We ran PET-OMat-S (machine-learned potential) on PtCoGeSi [P4mm, tetragonal] and found that its K_0 is 174 GPa.
When hafnium tungsten aluminum carbide (Hf₃W₃Al₂C₄) [P3̄m1, trigonal] is calculated with PET-OMat-S (machine-learned potential), the K_0 is 197 GPa.